Calculated properties

formula  case  functional  remark  energy relative to rutile [meV per formula unit]
α-PbO2-type TiO2 with 1 W for Ti and 2 N for O in 16 formula units  lowest arrangement found, stress-free  DFT-LDA  the same calculation in r2SCAN+rVV10 missed its lab check; these methods wrongly put other TiO2 phases below rutile; the α-PbO2-type cell's phonons weren't tested  -23.6
anatase TiO2 with 4 V for Ti and 1 Ti vacancy in 12 formula units  lowest arrangement found, stress-free  DFT-LDA  the same calculation in r2SCAN+rVV10 missed its lab check; these methods wrongly put other TiO2 phases below rutile  -24.8
anatase-phase TiO2 in which 2 Y and 1 Mo replace Ti atoms in a cell of 16 formula units  lowest arrangement found, stress-free  HSE06 on r²SCAN+rVV10 geometries  the same calculation in r2SCAN+rVV10 missed its lab check; the rutile cell is partly reconstructed; the rutile cell can't hold a distortion that may lower it; these methods wrongly put other TiO2 phases below rutile  -89.3
α-PbO2-structured TiO2 with 2 Ga_Ti and 1 W_Ti substitutions in 16 formula units  lowest arrangement found, stress-free  DFT-LDA  the same calculation in r2SCAN+rVV10 missed its lab check; these methods wrongly put other TiO2 phases below rutile; the α-PbO2-type cell's phonons weren't tested  -17.9